{"formula": "o-PRuZr", "case": "(010)-oriented surface, 5.8 Å thin film", "xc": "GGA-PBE", "near-Fermi-level density of states (DOS, window half-width ≈ 0.2 eV) [states/eV per atom]": 0.657}
{"formula": "AsCuNa", "sg": "P63/mmc, hexagonal", "case": "(11-20)-oriented surface, 8.1 Å thin film", "xc": "r²SCAN", "near-Fermi-level density of states (DOS, window half-width ≈ 0.2 eV) [states/eV per atom]": 0.968}
{"formula": "Al4GaIn3", "sg": "Pm, monoclinic", "xc": "GGA-PBEsol", "theoretical density [g/cm3]": 5.383, "⟨dNN⟩ [Å]": 2.858, "length of lattice vector a [Å]": 5.222, "lattice constant b [Å]": 3.055, "unit-cell parameter c [Å]": 10.33, "cell angle beta (conventional cell) [°]": 102.3}
{"formula": "Al3GaO6", "sg": "R3, rhombohedral", "case": "substitutional lead impurity at the gallium site, substituted fraction x = 1/4", "xc": "GGA-PBEsol", "length of lattice vector a [Å]": 4.901, "unit-cell parameter c [Å]": 13.19, "mean dopant–neighbour distance over the 6 closest atoms [Å]": 2.268, "atomic volume change ΔΩ/Ω0 [%]": 3.419}
{"formula": "Al2As4GaIn3P2", "sg": "C2, monoclinic", "xc": "MACE-MPA-0 (machine-learned potential)", "atomic volume [Å^3/atom]": 25.4}
{"formula": "Ge3N8Si3", "sg": "Pm, monoclinic", "case": "substitutional oxygen impurity at the nitrogen site (site 7 of 8), substituted fraction x = 1/16", "xc": "PBE+D3(BJ)", "remark": "doubtful: it includes the strain energy of another functional's geometry", "ΔE_sub [eV]": 0.54}
{"formula": "AuBr3Cs perovskite", "sg": "I4/mmm, tetragonal", "case": "(100)-oriented surface, 7.9 Å thin film", "xc": "GGA-PBE", "ionisation energy [eV]": 6.38}
{"formula": "CuMgSn", "sg": "F-43m, cubic", "case": "(110)-oriented surface, 4.4 Å thin film", "xc": "GGA-PBE", "surface energy γ [J/m2]": 0.80}